Calculated properties

r²SCAN run on ordered K0.7Na0.3Cl [Cmmm] finished: formation energy = -2.16 eV per atom
r²SCAN run on Bi2SeS2 [P-3m1] finished: formation energy = -0.39 eV per atom
PBE run on Ba2MgSi [P4/nmm] finished: formation energy = -0.26 eV per atom
r²SCAN run on LiCaAlN2 [P2_1/c] finished: formation energy = -1.23 eV per atom
r²SCAN run on AlB2 [P6/mmm] finished: formation energy = -0.05 eV per atom [measured: formation enthalpy -67 kJ/mol (hexagonal)]
r²SCAN run on CHPO [Pmn2_1] finished: formation energy = -0.67 eV per atom
r2SCAN+rVV10 run on Sb3Te2S [P-3m1] finished: formation energy = -0.15 eV per atom
r²SCAN run on Li4BN2(N3) [P4/mmm] finished: formation energy = -0.61 eV per atom
r²SCAN run on TaAu4 [I4/mmm] finished: formation energy = -0.06 eV per atom
r2SCAN+rVV10 run on PdTlPb2I [P4/mmm] finished: formation energy = -0.14 eV per atom
r2SCAN+U run on Tl2NiMnO6 [R3] finished: formation energy = -1.19 eV per atom
r²SCAN run on Ag6In2H [Fm-3m] finished: formation energy = 0.06 eV per atom